Formula	Symmetry	Functional	Result
orthorhombic SrMnN<sub>2</sub>	Pbca, orthorhombic	DFT (r2SCAN)	largest atomic moment 2.61 μB; magnetisation 0.00 T; size of the spin polarisation at Fermi level 0.00 %; lead of parallel spins over the best other order -9 meV per magnetic atom
cubic perovskite KVF<sub>3</sub>	-	r2SCAN+U	largest atomic moment 2.26 μB; magnetisation 0.00 T; lead of parallel spins over the best other order -36 meV per magnetic atom
trigonal ScCrTeO<sub>6</sub>	P-31c, trigonal	hybrid DFT (HSE06)	largest atomic moment 2.44 μB; magnetisation 0.00 T; lead of parallel spins over the best other order -5 meV per magnetic atom
In2V2O7	C2/m	hybrid DFT (HSE06)	largest atomic moment 0.76 μB; magnetisation 0.16 T